Within rSCAN, a nanosheet of gallium selenide (GaSe) (in the GaTe lattice) is found to have a computed E_g of 0.8 eV. Within PBEsol, CrPAs [C2/m] (applied [010]–[001] shear of +3%) is found to have a computed E_g of 0.0 eV. CoNi2Si6 [Immm] ((001) biaxial strain, ε = -1.5%) was studied in r2SCAN, where its computed E_g equals 0.0 eV. Within PW91, GaAlSbBi [P3m1] is found to have a computed E_g of 0.0 eV. tungsten disulfide (WS2) [P6_3/mmc] (under an applied pressure of 1 GPa) was studied in PBEsol, where its computed E_g equals 0.8 eV. When WS2 (P63/mmc) at ambient pressure is measured, the band gap is 1.4 eV (bulk, indirect). Within r2SCAN+rVV10, Co3PdTe4 [P2/m] (remark: doubtful) is found to have a computed E_g of 0.0 eV. Within HSE06@PBE, ordered W0.5Mo0.5Te2 [P-6m2] (under an applied pressure of 1 GPa) is found to have a computed E_g of 1.0 eV. PZT 50/50 (Pb2ZrTiO6) [Imm2] was studied in HSE06, where its computed E_g equals 3.8 eV. Within PBEsol, LiBaF3 [Pm-3m] is found to have a computed E_g of 6.5 eV. When it is measured, the band gap is 9.8 eV. Within PBEsol, germania (GeO2) [I4_1/amd] is found to have a computed E_g of 2.4 eV. When GeO2 (rutile, P42/mnm) is measured, the band gap is 4.6 eV. PbCdSSe [R3m] was studied in PBEsol, where its computed E_g equals 0.5 eV. h-boron nitride [P6_3/mmc] (+2.4% uniaxial deformation along [11-20]) was studied in B3LYP, where its computed E_g equals 5.1 eV. When unstrained BN (hexagonal, P63/mmc) is measured, the band gap is 5.96 eV (quasi-direct).